GW (G0W0 from HSE06) predicts that Ba2OTe (P4/nmm) has a theoretical bandgap energy of 3.28 eV. As measured, it has an optical gap of 3.0 eV (approximate value).
r2SCAN-L gives O8Sc4Ti (C2/m) (biaxial ε_∥ = +1.5%, (010) plane) a theoretical bandgap energy of 2.82 eV.
HSE predicts that C2GeMo4Zn (P-6m2) has a theoretical bandgap energy of 0.00 eV.
HSEsol gives GeLa2Rh3 (R-3m) a theoretical bandgap energy of 0.00 eV.
HSE predicts that AlCdIn3O8Zn (R3m) has a theoretical bandgap energy of 2.61 eV.
MGGAC predicts that AlCo2Ga (Fm-3m) has a theoretical bandgap energy of 0.00 eV.
PBEsol+SOC gives TiVMoSnS8 (P2/m) a theoretical bandgap energy of 0.00 eV.
r2SCANh gives Ag2GeHgSe2Te2 (C2) a theoretical bandgap energy of 0.45 eV.
r²SCAN gives InAl3P2SbAs (Amm2) (at 3 GPa) a theoretical bandgap energy of 0.18 eV.
HSE gives CaMn2Sn2 (I4/mmm) a theoretical bandgap energy of 0.00 eV.
DSH gives LaSTe3Tl2Y (Pm) a theoretical bandgap energy of 1.74 eV.
HSE gives AuIO2Sr2 (R-3m) a theoretical bandgap energy of 3.55 eV.